Computed values

We ran optB88-vdW//r2SCAN+rVV10 on the reaction [C5H6O2]H* + CoCp2 → [C5H6O2]Co(C5H5)* + CpH (CoCp2 = bis(cyclopentadienyl)cobalt) at a full inhibitor layer of acetylacetone (enol) (bound by Hacac → C5H7O2* + ½ H2; 2.5 per nm²), less one molecule per cell, on pristine Ru(0001) (in-plane cell area 1.57 nm²) (remark: not checked against measurements; a structure isn't fully relaxed; from a constrained structure, not a true saddle) and found that its TS energy relative to separated reactants is 1.63 eV and its E_a from the adsorbed state is 2.89 eV. When the reaction O-H* + RuCpEt(CO)2 → O-RuEt(CO)2* + CpH (RuCpEt(CO)2 = dicarbonyl(cyclopentadienyl)(ethyl)ruthenium) at a full inhibitor layer of acetic acid (bound by AcOH + OH* → C2H3O2* + H2O; 3.4 per nm²) on non-crystalline SiO2 with 4.1 surface OH groups per square nanometer (in-plane cell area 1.45 nm²) is calculated with rev-vdW-DF2//r2SCAN+rVV10 (remark: not checked against measurements; one patch of a glass that a learned potential made; the slab has a lower form), the TS energy relative to separated reactants is 1.89 eV, the E_a from the adsorbed state is 2.54 eV, the change in transition-state energy due to the inhibitor (inhibited − uninhibited, most favorable site on each) is 1.45 eV, the ΔE_r for forming the adsorbed products from the non-interacting reactants is 0.89 eV and the ΔE_rxn (separated reactants → separated products) is 1.00 eV. When the reaction MoO2Cl2 → MoOCl2* + O* at a full inhibitor layer of aniline (bound by aniline → C6H6N* + ½ H2; 3.5 per nm²) on O-precovered W(110) (θ = 0.5 ML, threefold hollows, 2×1 structure) (in-plane cell area 1.70 nm²) is calculated with optB88-vdW//r2SCAN+rVV10 (remark: not checked against measurements; the top may be a constrained point on the way into the layer), the TS energy relative to separated reactants is 0.47 eV and the change in transition-state energy due to the inhibitor (inhibited − uninhibited, most favorable site on each) is 2.33 eV. We ran rev-vdW-DF2//r2SCAN+rVV10 on the reaction Ru(tmm)(CO)3 → Ru(tmm)(CO)2* + CO (Ru(tmm)(CO)3 = tricarbonyl(trimethylenemethane)ruthenium) at a full inhibitor layer of (dimethylamino)trimethylsilane (bound by SiMe3(NMe2) + H* → SiC3H9* + C2H7N; 3.1 per nm²) on hydroxylated monoclinic HfO2(-111) surface with 2.3 terminal and 2.3 bridging OH groups per nm² (in-plane cell area 1.31 nm²) (remark: not checked against measurements; from a constrained structure, not a true saddle) and found that its TS energy relative to separated reactants is 4.61 eV, its E_a from the adsorbed state is 4.97 eV and its change in transition-state energy due to the inhibitor (inhibited − uninhibited, most favorable site on each) is 3.81 eV. We ran optB88-vdW//r2SCAN+rVV10 on the reaction [C5H4N]* + Mo(CO)6 → [C5H4N]Mo(CO)5* + CO at a full inhibitor layer of pyridine (bound by pyridine → C5H4N* + ½ H2; 4.5 per nm²), less one molecule per cell, on clean (100)-oriented TiN surface (in-plane cell area 1.78 nm²) (remark: not checked against measurements; from a constrained structure, not a true saddle) and found that its TS energy relative to separated reactants is 3.54 eV.